Computed values

When oxygen interstitial close to the amorphous Al<sub>2</sub>O<sub>3</sub>/amorphous SiO<sub>2</sub> interface (5.5 Å from interface 1 in a-SiO<sub>2</sub>, bonded to 2 Si for q = +1 and to 2 Si for q = -2) is calculated with HSE06 (remark: one site in one model; the defect moves or rebonds away from this site), the total spin magnetisation in charge state 0 is 0.00 μB, the shortest bond distance from the O atom, to a neighbouring Si, charge state 0 is 1.594 Å and the IAO charge of the O atom, charge state 0 is -0.92 e.
We ran HSE06 on an O vacancy near the SiO<sub>2</sub> interface on the polar faces of 4H-SiC (model 3) (5.2 Å deep in a-SiO<sub>2</sub> on C-face 4H-SiC (000-1), interface 2, 2 Si neighbours) (remark: one site in one model) and found that its total spin magnetisation in charge state +2 is 0.00 μB and its R<sub>min</sub>(Si-Si) across the vacancy (charge +2) is 4.89 Å.
When fluorine interstitial close to the amorphous Al<sub>2</sub>O<sub>3</sub>/amorphous InGaZn<sub>4</sub>O<sub>7</sub> interface (3.7 Å from interface 1 in a-Al<sub>2</sub>O<sub>3</sub>, bonded to 1 Al for q = +1 and to 2 Al for q = -1) is calculated with HSE06 (remark: one site in one model), the total spin magnetisation in charge state 0 is 1 μB, the shortest bond distance from the F atom, to a neighbouring Al, charge state 0 is 1.847 Å, the IAO charge of the F atom, charge state 0 is -0.48 e and the maximum on-site spin moment from Hirshfeld partitioning, on O, charge state 0 is 0.73 μB.
We ran HSE06 on an O vacancy with added 2 H near the interface of Al2O3 on cation-terminated In0.5Ga0.5As(001) (0.1 Å into the In0.5Ga0.5As from interface 1, the upper cation-terminated (001) face of In0.5Ga0.5As against Al2O3) (remark: one site in one model) and found that its total spin magnetisation in charge state 0 is 0.00 μB.
When Hf on Mo's site beside an adatom of H in free-standing monolayer 2H-MoSe2 is calculated with HSE06 (remark: the same atoms are lower as another defect; the spin is unsure; such sites, shapes and spins missed their lab check), the net spin magnetic moment (q = +1) is 2 μB.
We ran HSE06 on interstitial O at the interface between SiO<sub>2</sub> and Si<sub>0.75</sub>Ge<sub>0.25</sub>(110) strained to the Si lattice (0.6 Å into the Si0.75Ge0.25 from interface 1, bonded to 2 Si at charge 0) (remark: one site in one model) and found that its total spin magnetisation in charge state 0 is 0.00 μB, its shortest bond distance from the O atom, to a neighbouring Si, charge state 0 is 1.605 Å and its IAO charge of the O atom, charge state 0 is -0.90 e.
We ran r2SCAN on an extra scandium atom in amorphous hydrogenated silicon carbide (a-SiC:H) with H content of 42% (charge state +1, averaged over cells) (remark: the glass is a bond-switching model) and found that its total spin magnetic moment at the initial NEB endpoint is 0.0 μB, its nearest-neighbour distance of Sc in the initial state of migration is 1.91 Å and its distortion energy of the amorphous matrix in the initial state of migration is 3.56 eV.
When a Ge DB (O_3 back-bonds) with added F near the GeO<sub>2</sub>/Ge(110) interface (z = 2.0 Å into amorphous GeO<sub>2</sub>, with z = 0 at interface 2) is calculated with HSE06 (remark: one site in one model), the total spin magnetisation in charge state 0 is 0.00 μB, the shortest bond distance from the F atom, to a neighbouring Ge, charge state 0 is 1.715 Å and the IAO charge of the F atom, charge state 0 is -0.52 e.
When a V_O–NH complex near the o-HfO<sub>2</sub>(100)/a-SiO<sub>2</sub> interface (within orthorhombic-phase HfO<sub>2</sub> at a distance of 0.7 Å from interface 1) is calculated with HSE06 (remark: one site in one model; the passivant doesn't stay bonded at the defect; its depth differs with its charge), the total spin magnetisation in charge state +6 is 0.00 μB.
We ran HSE06+D3(BJ) on S at the O site near the interface of a-HfO<sub>2</sub> on ML MoS<sub>2</sub> (distance to interface 2 = 1.4 Å, in a-HfO<sub>2</sub>, Hf coordination number 3) (remark: one site in one model) and found that its total spin magnetisation in charge state +3 is 1 μB, its shortest bond distance from the S atom, to a neighbouring O, charge state +3 is 1.560 Å, its IAO charge of the S atom, charge state +3 is 0.39 e and its maximum on-site spin moment from Hirshfeld partitioning, on S, charge state +3 is 0.50 μB.
We ran HSE06 on an N dangling bond (backed by three Al) with added F near the interface of Al2O3 on Al0.25Ga0.75N(0001) (1.3 Å into the Al0.25Ga0.75N from interface 2, the N face, (000-1), of Al0.25Ga0.75N against Al2O3) (remark: one site in one model) and found that its total spin magnetisation in charge state 0 is 0.00 μB, its shortest bond distance from the F atom, to a neighbouring N, charge state 0 is 1.456 Å and its IAO charge of the F atom, charge state 0 is -0.21 e.
We ran HSE06 on an O vacancy with added F near the interface of amorphous La2O3 on amorphous SiO2 (1.8 Å into the amorphous La2O3 from interface 1) (remark: one site in one model) and found that its total spin magnetisation in charge state 0 is 1 μB, its shortest bond distance from the F atom, to a neighbouring La, charge state 0 is 2.430 Å, its IAO charge of the F atom, charge state 0 is -0.51 e and its maximum on-site spin moment from Hirshfeld partitioning, on La, charge state 0 is 0.17 μB.
When an In vacancy in the interface region of Al<sub>2</sub>O<sub>3</sub> on In-terminated InP(001) (site 3.5 Å inside InP from interface 1, where the upper (001) face of InP, terminated by cations, meets Al<sub>2</sub>O<sub>3</sub>, with 4 P nearest neighbours) is calculated with HSE06 (remark: one site in one model; the defect moves or rebonds away from this site), the total spin magnetisation in charge state 0 is 1 μB, the R<sub>min</sub>(P-P) across the vacancy (charge 0) is 2.23 Å and the maximum on-site spin moment from Hirshfeld partitioning, on P, charge state 0 is 0.44 μB.
We ran HSE06 on V_O near the orthorhombic HfO<sub>2</sub>(100)/amorphous Al<sub>2</sub>O<sub>3</sub> interface (distance to interface 2 = 3.9 Å, in a-Al<sub>2</sub>O<sub>3</sub>, Al coordination number 3) (remark: one site in one model) and found that its total spin magnetisation in charge state +1 is 1 μB, its R<sub>min</sub>(Al-Al) across the vacancy (charge +1) is 2.83 Å and its maximum on-site spin moment from Hirshfeld partitioning, on Al, charge state +1 is 0.20 μB.
When a V_O–2F complex near the o-Hf<sub>0.5</sub>Zr<sub>0.5</sub>O<sub>2</sub>(100)/a-Al<sub>2</sub>O<sub>3</sub> interface (z = 0.0 Å into amorphous Al<sub>2</sub>O<sub>3</sub>, with z = 0 at interface 1) is calculated with HSE06 (remark: one site in one model), the total spin magnetisation in charge state +2 is 0.00 μB.
When an extra Ca atom in hydrogenated amorphous silicon, with 10% H (charge +2, mean over cells) is calculated with r2SCAN (remark: a learned potential made the glass), the total spin magnetic moment at the initial NEB endpoint is 0.0 μB, the nearest-neighbour distance of Ca in the initial state of migration is 2.34 Å and the distortion energy of the amorphous matrix in the initial state of migration is -0.24 eV.
When an O vacancy near the interface of amorphous Y2O3 on amorphous SiO2 (0.2 Å into the amorphous SiO2 from interface 1, at a site bonded to 2 Si + 1 Y) is calculated with HSE06 (remark: one site in one model), the total spin magnetisation in charge state 0 is 0.00 μB and the R<sub>min</sub>(Si-Si) across the vacancy (charge 0) is 2.42 Å.
We ran HSE06 on antimony adatom on free-standing single-layer 1T-ZrS<sub>2</sub> (remark: such sites, shapes and spins missed their lab check) and found that its net spin magnetic moment (q = +2) is 1 μB, its nearest-neighbour Sb–S distance in charge state +2 is 2.46 Å, its vertical height of Sb above the outermost atomic layer of the monolayer, charge state +2 is 1.75 Å, its Bader net charge on antimony in charge state +2 is 1.07 e, its net spin magnetic moment (q = +1) is 0.0 μB and its nearest-neighbour Sb–S distance in charge state +1 is 2.48 Å.
We ran HSE06 on an O vacancy with added F near the interface of Al2SiO5 on GaN(0001) (0.8 Å into the amorphous Al2SiO5 from interface 1, the Ga face, (0001), of GaN against Al2SiO5) (remark: one site in one model) and found that its total spin magnetisation in charge state +1 is 0.00 μB, its shortest bond distance from the F atom, to a neighbouring Al, charge state +1 is 1.875 Å and its IAO charge of the F atom, charge state +1 is -0.47 e.
We ran HSE06 on a single indium vacancy near the interface of fully strained In<sub>0.5</sub>Ga<sub>0.5</sub>As on (001)-oriented InP (depth 5.1 Å in In<sub>0.5</sub>Ga<sub>0.5</sub>As from interface 1, 4 As nearest neighbours) (remark: one site in one model) and found that its total spin magnetisation in charge state -3 is 0.00 μB and its R<sub>min</sub>(As-As) across the vacancy (charge -3) is 3.50 Å.
When CH<sub>4</sub> (one molecule) on free-standing h-BN monolayer with a mono-H-terminated 13-atom pore (the three rings about one B, 9 rim atoms) (in its physisorption well on the way out) is calculated with r2SCAN+rVV10, the total magnetic moment is 0.00 μB.
When Ga vacancy near the pseudomorphic Al<sub>0.5</sub>Ga<sub>0.5</sub>N/GaN(0001) interface (in Al<sub>0.5</sub>Ga<sub>0.5</sub>N, 3.5 Å from interface 2 (GaN (000-1), N face, against Al<sub>0.5</sub>Ga<sub>0.5</sub>N), 4 N neighbours) is calculated with HSE06 (remark: one site in one model), the total spin magnetisation in charge state 0 is 3 μB, the R<sub>min</sub>(N-N) across the vacancy (charge 0) is 3.46 Å and the maximum on-site spin moment from Hirshfeld partitioning, on N, charge state 0 is 0.64 μB.
When an O vacancy near the interface of amorphous Al2O3 on bixbyite In2O3(001) (4.0 Å into the amorphous Al2O3 from interface 1, at a site bonded to 3 Al) is calculated with HSE06 (remark: one site in one model), the total spin magnetisation in charge state 0 is 0.00 μB and the R<sub>min</sub>(Al-Al) across the vacancy (charge 0) is 2.79 Å.
We ran rev-vdW-DF2 on r2SCAN+rVV10 geometries on one Br atom on free-standing graphene with a divacancy whose 4 rim atoms are replaced by N and O in turn (where it lands) and found that its total magnetic moment is 0.82 μB.
When V_As+F near the interface of Al<sub>2</sub>O<sub>3</sub> and In-terminated InAs(001) (distance into InAs from interface 1: 2.0 Å (upper cation-terminated (001) face of InAs, Al<sub>2</sub>O<sub>3</sub> overlayer)) is calculated with HSE06 (remark: one site in one model), the total spin magnetisation in charge state 0 is 0.00 μB, the shortest bond distance from the F atom, to a neighbouring In, charge state 0 is 2.073 Å and the IAO charge of the F atom, charge state 0 is -0.57 e.
We ran rev-vdW-DF2 on r2SCAN+rVV10 geometries on one O<sub>2</sub> molecule on free-standing graphene containing a divacancy with 4 N atoms substituted at its rim (at the vdW adsorption minimum) (remark: the molecule can also react with the sheet) and found that its total magnetic moment is 2 μB.
When one fluorine atom on free-standing monolayer hexagonal BN with a Stone–Wales defect (incident from below and resting where it lands, relaxed defect with inequivalent faces) is calculated with HSE06-D3(BJ) on r2SCAN+rVV10 geometries (remark: the atom heals the defect), the total magnetic moment is 1 μB and the theoretical band gap at Γ for a periodic sheet of 72 atoms is 2.75 eV.
We ran HSE06 on a vacancy on an O site near the interface of nitrided SiO<sub>2</sub> with Si(001) (distance to interface 1 = 4.0 Å, in a-SiO<sub>2</sub>, Si coordination number 2) (remark: one site in one model) and found that its total spin magnetisation in charge state +2 is 0.00 μB and its R<sub>min</sub>(Si-Si) across the vacancy (charge +2) is 4.89 Å.
We ran r2SCAN on an extra Y atom in amorphous SiOₓ with x = 1.5 (charge state +1, averaged over cells) (remark: the glass is a bond-switching model; charge or spin leaves the guest in some cells) and found that its net spin moment at the transition state of migration is 0.0 μB, its distance between Y and the closest neighboring atom in the activated state of migration is 2.00 Å and its strain energy of the amorphous host at the migration saddle point is 6.62 eV.
When a Si dangling bond (backed by two Si and one Ge) with added NH2 near the interface of HfO2/SiO2 on Si0.75Ge0.25(001) strained to Si (0.5 Å into Si<sub>0.75</sub>Ge<sub>0.25</sub> from interface 1 (top (001) face of Si<sub>0.75</sub>Ge<sub>0.25</sub>, in contact with SiO<sub>2</sub>)) is calculated with HSE06 (remark: one site in one model; its depth differs with its charge), the total spin magnetisation in charge state 0 is 0.00 μB.
We ran HSE06 on a Si dangling bond (backed by three N) with As in place of the Si near the interface of Si3N4 on the polar faces of GaN (1.0 Å into the amorphous Si3N4 from interface 2, the N face, (000-1), of GaN against Si3N4) (remark: one site in one model) and found that its total spin magnetisation in charge state -2 is 0.00 μB, its shortest bond distance from the As atom, to a neighbouring N, charge state -2 is 1.957 Å and its IAO charge of the As atom, charge state -2 is 0.20 e.
When an N vacancy with added F near the interface of SiO<sub>2</sub> on the polar faces of GaN (5.9 Å deep in GaN, interface 2, N-face (000-1) GaN/SiO<sub>2</sub>) is calculated with HSE06 (remark: one site in one model), the total spin magnetisation in charge state 0 is 0.00 μB, the shortest bond distance from the F atom, to a neighbouring Ga, charge state 0 is 1.896 Å and the IAO charge of the F atom, charge state 0 is -0.45 e.